Calculated properties

HSE06 on r²SCAN geometries run on amorphous In-Ga-Zn oxide (In:Ga:Zn = 3:1:2), In atom (bonded to 5 O; to 6 O without the defect; 2.56 Å from the defect) at an O vacancy (charge +2; the missing O was bonded to 2 In and 1 Zn; nearest metals Zn at 2.2 Å, In at 2.6 Å, In at 2.6 Å, Zn at 2.9 Å and In at 3.1 Å) (remark: such values missed their lab check, which had only other elements; a learned potential made the glass) finished: ¹¹⁵In NMR quadrupolar coupling parameter C_Q = -262 MHz
r²SCAN run on a-In–Ga–Zn–O with cation ratio In:Ga:Zn = 4:1:1, In atom (neighbours O at 2.03, 2.08, 2.09 and 2.10 Å; nearest metal In at 3.13 Å; 2.41 Å from the defect) at an O vacancy (charge +2; the missing O was bonded to 4 In; nearest metals In at 2.2 Å, In at 2.4 Å, In at 2.5 Å, In at 2.7 Å and In at 3.6 Å) (remark: such values missed their lab check, which had only other elements; a learned potential made the glass) finished: ¹¹⁵In NMR quadrupolar coupling parameter C_Q = -200 MHz, electric-field-gradient (EFG) asymmetry η = 0.65
LAK on r²SCAN geometries run on amorphous oxide of In and Ga in the atomic ratio 1:2, In atom (bonded to 5 O; to 6 O without the defect; 2.90 Å from the defect) at interstitial H (charge -1; as a hydroxyl; nearest metals Ga at 2.4 Å, Ga at 2.6 Å, In at 2.7 Å, Ga at 2.9 Å and In at 2.9 Å) (remark: such values missed their lab check, which had only other elements; a learned potential made the glass; metals trap two of the electrons, and in HSE06 such forms are almost never as stable as charge +1; includes a lasting rearrangement of the glass) finished: ¹¹⁵In NMR quadrupolar coupling parameter C_Q = 381 MHz
r²SCAN run on amorphous In2O3, In atom (bonded to 5 O; 2.83 Å from the defect) at interstitial H (charge -1; as a hydroxyl; nearest metals In at 2.5 Å, In at 2.6 Å, In at 2.8 Å, In at 2.9 Å and In at 3.0 Å) (remark: such values missed their lab check, which had only other elements; a learned potential made the glass; it may ionize in a larger cell; metals trap two of the electrons, and in HSE06 such forms are almost never as stable as charge +1; includes a lasting rearrangement of the glass) finished: ¹¹⁵In NMR quadrupolar coupling parameter C_Q = -270 MHz, electric-field-gradient (EFG) asymmetry η = 0.28
r²SCAN run on a-In–Ga–Zn–O with cation ratio In:Ga:Zn = 1:2:1, In atom (bonded to 6 O; 3.61 Å from the defect) at interstitial H (charge -1; as a hydroxyl; nearest metals Ga at 2.2 Å, Zn at 2.4 Å, Zn at 2.5 Å, Ga at 2.5 Å and Zn at 2.6 Å) (remark: such values missed their lab check, which had only other elements; a learned potential made the glass; metals trap two of the electrons, and in HSE06 such forms are almost never as stable as charge +1; includes a lasting rearrangement of the glass) finished: ¹¹⁵In NMR quadrupolar coupling parameter C_Q = 88 MHz, electric-field-gradient (EFG) asymmetry η = 0.70
LAK on r²SCAN geometries run on a-In–Ga–Zn–O with cation ratio In:Ga:Zn = 10:1:1, In atom (bonded to 6 O; 2.99 Å from the defect) at interstitial H (charge +1; as a hydroxyl; nearest metals In at 2.8 Å, In at 2.9 Å, In at 2.9 Å, In at 3.0 Å and In at 3.0 Å) (remark: such values missed their lab check, which had only other elements; a learned potential made the glass; includes a lasting rearrangement of the glass) finished: ¹¹⁵In NMR quadrupolar coupling parameter C_Q = -139 MHz
HSE06 on r²SCAN geometries run on amorphous oxide of In and Zn in the atomic ratio 2:1, In atom (with a share of the trapped electrons; neighbours O at 2.12, 2.15, 2.18 and 2.22 Å; nearest metal In at 2.78 Å; 1.96 Å from the defect) at an O vacancy (charge 0; the missing O was bonded to 3 In; nearest metals In at 1.9 Å, In at 2.0 Å, In at 2.5 Å, Zn at 3.0 Å and Zn at 3.1 Å) (remark: such values missed their lab check, which had only other elements; a learned potential made the glass) finished: ¹¹⁵In NMR quadrupolar coupling parameter C_Q = -160 MHz, electric-field-gradient (EFG) asymmetry η = 0.44
r²SCAN run on a-In–Ga–Zn–O with cation ratio In:Ga:Zn = 3:1:1, In atom (bonded to 5 O; 3.92 Å from the defect) at an O vacancy holding two H (charge 0; as two H on metals; the missing O was bonded to 3 In and 1 Zn; nearest metals In at 2.1 Å, In at 2.1 Å, Zn at 2.3 Å, In at 2.5 Å and Zn at 2.9 Å) (remark: such values missed their lab check, which had only other elements; a learned potential made the glass) finished: ¹¹⁵In NMR quadrupolar coupling parameter C_Q = 398 MHz, electric-field-gradient (EFG) asymmetry η = 0.66
r²SCAN run on a-In–Ga–Zn–O with cation ratio In:Ga:Zn = 3:2:1, In atom (with a share of the trapped electrons; neighbours O at 2.21, 2.29, 2.35, 2.39 and 2.44 Å; nearest metal In at 3.02 Å; 3.25 Å from the defect) at an O vacancy holding one H (charge -1; as H on metal; the missing O was bonded to 2 In, 1 Ga and 1 Zn; nearest metals Zn at 1.8 Å, Ga at 2.0 Å, In at 2.2 Å, In at 2.6 Å and In at 3.3 Å) (remark: such values missed their lab check, which had only other elements; a learned potential made the glass; it may ionize in a larger cell; metals trap two of the electrons, and in HSE06 such forms are almost never as stable as charge +1; includes a lasting rearrangement of the glass) finished: ¹¹⁵In NMR quadrupolar coupling parameter C_Q = -239 MHz, electric-field-gradient (EFG) asymmetry η = 0.81
LAK on r²SCAN geometries run on amorphous oxide of In and Ga in the atomic ratio 2:1, In atom (bonded to 5 O; 3.90 Å from the defect) at an O vacancy holding two H (charge 0; as two H on metals; the missing O was bonded to 1 In and 2 Ga; nearest metals Ga at 2.0 Å, Ga at 2.1 Å, In at 2.4 Å, In at 2.9 Å and Ga at 3.6 Å) (remark: such values missed their lab check, which had only other elements; a learned potential made the glass) finished: ¹¹⁵In NMR quadrupolar coupling parameter C_Q = 165 MHz
r²SCAN run on amorphous oxide of In and Ga in the atomic ratio 3:1, In atom (bonded to 7 O at 2.18 to 2.58 Å), quenched, defect-free, sample ID 7 (remark: such values missed their lab check, which had only other elements; a learned potential made the glass) finished: ¹¹⁵In NMR quadrupolar coupling parameter C_Q = 122 MHz, electric-field-gradient (EFG) asymmetry η = 0.29
r²SCAN run on amorphous In-Ga-Zn oxide (In:Ga:Zn = 2:3:1), In atom (bonded to 5 O; to 6 O without the defect; 2.34 Å from the defect) at an O vacancy (charge +2; the missing O was bonded to 4 In; nearest metals In at 2.0 Å, In at 2.3 Å, In at 2.3 Å, In at 2.4 Å and Ga at 3.8 Å) (remark: such values missed their lab check, which had only other elements; a learned potential made the glass; includes a lasting rearrangement of the glass) finished: ¹¹⁵In NMR quadrupolar coupling parameter C_Q = -97 MHz, electric-field-gradient (EFG) asymmetry η = 0.74
r²SCAN run on a-In–Ga–Zn–O with cation ratio In:Ga:Zn = 5:1:6, In atom (bonded to 6 O; 2.81 Å from the defect) at interstitial H (charge -1; as H on metal; nearest metals In at 1.8 Å, In at 1.9 Å, In at 2.8 Å, Ga at 3.1 Å and In at 3.5 Å) (remark: such values missed their lab check, which had only other elements; a learned potential made the glass; usually not the lowest form at this charge; includes a lasting rearrangement of the glass) finished: ¹¹⁵In NMR quadrupolar coupling parameter C_Q = -112 MHz, electric-field-gradient (EFG) asymmetry η = 0.23
HSE06 on r²SCAN geometries run on amorphous oxide of In and Ga in the atomic ratio 1:1, In atom (bonded to 6 O; to 5 O without the defect; 3.73 Å from the defect) at interstitial H (charge -1; as a hydroxyl; nearest metals Ga at 2.6 Å, In at 2.6 Å, In at 2.6 Å, Ga at 3.1 Å and In at 3.2 Å) (remark: such values missed their lab check, which had only other elements; a learned potential made the glass; it may ionize in a larger cell; metals trap two of the electrons, and in HSE06 such forms are almost never as stable as charge +1; includes a lasting rearrangement of the glass) finished: ¹¹⁵In NMR quadrupolar coupling parameter C_Q = 406 MHz
HSE06 on r²SCAN geometries run on amorphous oxide of In and Zn in the atomic ratio 1:3, In atom (bonded to 5 O; 3.45 Å from the defect) at two interstitial H from a split H2 (charge 0; as one H on metal and a hydroxyl; the metals nearest to either H are Zn at 1.6 Å, Zn at 1.7 Å, Zn at 2.5 Å, Zn at 2.5 Å and In at 2.7 Å) (remark: such values missed their lab check, which had only other elements; a learned potential made the glass; includes a lasting rearrangement of the glass) finished: ¹¹⁵In NMR quadrupolar coupling parameter C_Q = 156 MHz
HSE06 on r²SCAN geometries run on amorphous oxide of In and Zn in the atomic ratio 5:1, In atom (bonded to 5 O; 3.37 Å from the defect) at an O vacancy holding one H (charge +1; as H on metal; the missing O was bonded to 2 In and 1 Zn; nearest metals Zn at 1.9 Å, In at 2.2 Å, In at 2.5 Å, Zn at 3.2 Å and In at 3.2 Å) (remark: such values missed their lab check, which had only other elements; a learned potential made the glass) finished: ¹¹⁵In NMR quadrupolar coupling parameter C_Q = -230 MHz
r²SCAN run on a-In–Ga–Zn–O with cation ratio In:Ga:Zn = 2:1:3, In atom (neighbours O at 2.07, 2.14, 2.17 and 2.23 Å; H at 1.97 Å; nearest metal Zn at 3.22 Å; 1.97 Å from the defect) at an O vacancy holding one H (charge +1; as H on metal; the missing O was bonded to 2 In and 1 Ga; nearest metals In at 2.1 Å, In at 2.3 Å, Ga at 2.7 Å, Zn at 3.0 Å and Ga at 3.2 Å) (remark: such values missed their lab check, which had only other elements; a learned potential made the glass; includes a lasting rearrangement of the glass) finished: ¹¹⁵In NMR quadrupolar coupling parameter C_Q = 224 MHz, electric-field-gradient (EFG) asymmetry η = 0.18
r²SCAN run on a-In–Ga–Zn–O with cation ratio In:Ga:Zn = 2:1:2, In atom (bonded to 5 O at 2.15 to 2.27 Å), quenched, defect-free, sample ID 6 (remark: such values missed their lab check, which had only other elements; a learned potential made the glass) finished: ¹¹⁵In NMR quadrupolar coupling parameter C_Q = 196 MHz, electric-field-gradient (EFG) asymmetry η = 0.79
r²SCAN run on amorphous oxide of In and Zn in the atomic ratio 1:2, In atom (bonded to 5 O; 3.10 Å from the defect) at an O vacancy with one H 2.4 Å away (charge -1; as H on metal; the missing O was bonded to 2 In and 2 Zn; the metals nearest to the vacant site are In at 1.8 Å, Zn at 2.2 Å, In at 2.4 Å, Zn at 2.4 Å and Zn at 3.5 Å) (remark: such values missed their lab check, which had only other elements; a learned potential made the glass; it may ionize in a larger cell; metals trap two of the electrons, and in HSE06 such forms are almost never as stable as charge +1) finished: ¹¹⁵In NMR quadrupolar coupling parameter C_Q = -149 MHz, electric-field-gradient (EFG) asymmetry η = 0.35
LAK on r²SCAN geometries run on amorphous oxide of In and Zn in the atomic ratio 1:5, In atom (bonded to 5 O; 3.06 Å from the defect) at interstitial H (charge -1; as H on metal; nearest metals Zn at 1.7 Å, Zn at 1.7 Å, Zn at 2.1 Å, Zn at 2.6 Å and In at 3.1 Å) (remark: such values missed their lab check, which had only other elements; a learned potential made the glass; usually not the lowest form at this charge) finished: ¹¹⁵In NMR quadrupolar coupling parameter C_Q = -250 MHz
LAK on r²SCAN geometries run on amorphous phase of InGaZnO₄ (3 K/ps quench), In atom (bonded to 6 O; 3.93 Å from the defect) at an O vacancy (charge +2; the missing O was bonded to 2 Ga and 2 Zn; nearest metals Ga at 2.1 Å, Zn at 2.2 Å, Zn at 2.3 Å, Ga at 2.4 Å and In at 3.4 Å) (remark: such values missed their lab check, which had only other elements; a learned potential made the glass) finished: ¹¹⁵In NMR quadrupolar coupling parameter C_Q = -146 MHz
r²SCAN run on a-In–Ga–Zn–O with cation ratio In:Ga:Zn = 2:1:1, In atom (with a share of the trapped electrons; neighbours O at 2.15 and 2.55 Å; H at 2.34 Å; nearest metal Zn at 2.95 Å; 2.34 Å from the defect) at an O vacancy with one H 3.7 Å away (charge -1; as H on metal; the missing O was bonded to 1 In, 1 Ga and 1 Zn; the metals nearest to the vacant site are In at 2.2 Å, In at 2.6 Å, Ga at 3.3 Å, Zn at 3.6 Å and Ga at 3.8 Å) (remark: such values missed their lab check, which had only other elements; a learned potential made the glass; it may ionize in a larger cell; metals trap two of the electrons, and in HSE06 such forms are almost never as stable as charge +1; includes a lasting rearrangement of the glass) finished: ¹¹⁵In NMR quadrupolar coupling parameter C_Q = -376 MHz, electric-field-gradient (EFG) asymmetry η = 0.08
HSE06 on r²SCAN geometries run on a-In–Ga–Zn–O with cation ratio In:Ga:Zn = 5:1:3, In atom (bonded to 5 O; 3.89 Å from the defect) at an O vacancy (charge +2; the missing O was bonded to 2 In and 2 Zn; nearest metals Zn at 2.4 Å, In at 2.6 Å, Zn at 2.6 Å, In at 2.7 Å and In at 3.3 Å) (remark: such values missed their lab check, which had only other elements; a learned potential made the glass; includes a lasting rearrangement of the glass) finished: ¹¹⁵In NMR quadrupolar coupling parameter C_Q = -161 MHz
r²SCAN run on amorphous In-Ga oxide (In:Ga = 1:5), In atom (with a share of the trapped electrons; neighbours O at 2.14, 2.16, 2.29 and 2.41 Å; nearest metal Ga at 2.66 Å; 1.81 Å from the defect) at an O vacancy (charge 0; the missing O was bonded to 1 In and 2 Ga; nearest metals In at 1.8 Å, Ga at 1.8 Å, Ga at 3.0 Å, Ga at 3.1 Å and Ga at 3.5 Å) (remark: such values missed their lab check, which had only other elements; a learned potential made the glass) finished: ¹¹⁵In NMR quadrupolar coupling parameter C_Q = -306 MHz, electric-field-gradient (EFG) asymmetry η = 0.34
r²SCAN run on amorphous In-Ga-Zn oxide (In:Ga:Zn = 1:1:4), In atom (bonded to 5 O; 3.85 Å from the defect) at an O vacancy holding one H (charge -1; as H on metal; the missing O was bonded to 1 Ga and 2 Zn; nearest metals Zn at 1.4 Å, Ga at 1.8 Å, Zn at 2.0 Å, Zn at 3.4 Å and In at 3.6 Å) (remark: such values missed their lab check, which had only other elements; a learned potential made the glass; it may ionize in a larger cell; metals trap two of the electrons, and in HSE06 such forms are almost never as stable as charge +1) finished: ¹¹⁵In NMR quadrupolar coupling parameter C_Q = -187 MHz, electric-field-gradient (EFG) asymmetry η = 0.43
r²SCAN run on amorphous oxide of In and Zn in the atomic ratio 1:1, In atom (bonded to 6 O at 2.11 to 2.31 Å) (the lower in coupling of 2 such), quenched, defect-free, sample ID 5 (remark: such values missed their lab check, which had only other elements; a learned potential made the glass; the sign means little, as η is near 1) finished: ¹¹⁵In NMR quadrupolar coupling parameter C_Q = -99 MHz, electric-field-gradient (EFG) asymmetry η = 0.94
LAK on r²SCAN geometries run on amorphous In-Ga-Zn oxide (In:Ga:Zn = 1:4:1), In atom (bonded to 6 O; 3.41 Å from the defect) at an O vacancy holding one H (charge +1; as H on metal; the missing O was bonded to 1 In and 2 Ga; nearest metals Ga at 2.0 Å, In at 2.1 Å, Ga at 2.2 Å, Ga at 3.1 Å and In at 3.6 Å) (remark: such values missed their lab check, which had only other elements; a learned potential made the glass) finished: ¹¹⁵In NMR quadrupolar coupling parameter C_Q = -113 MHz